DFT results

## a-SiO2 with F coverage of 4.1 nm⁻², O atom (in C2H4O; bonded to C, and to Si of the surface) of reacted MeCHO (inserted into a surface Si-O bond), adsorbed at a surface density of 0.69 × 10¹⁴ per cm²
r²SCAN+rVV10 results
remark: one small patch, and a learned potential made the glass; the surface is metastable, as it has a lower form; other products may be lower
bond length O-C: 1.41 Å
bond length O-Si (to the surface): 1.62 Å
height above the adsorbate-free surface's top heavy atom: -2.1 Å